Simulation summary

In4Se3 (tetraindium triselenide) [Pnnm, no. 58] (shear strain of +3.6% between the [010] and [001] directions) was studied in hybrid DFT (HSE06), where its computed min. direct gap equals 0.741 eV, its E_strain equals 2.483 meV/atom and its shearing stress equals 0.764 GPa. In the lab, unstrained In4Se3 (orthorhombic, Pnnm) shows a band gap of 0.64 eV (direct).